With DFT-r2SCAN, we obtain for the (01-18) face of rhombohedral CoFe6 (R-3m, no. 166) a surface energy of 2.73 J/m2.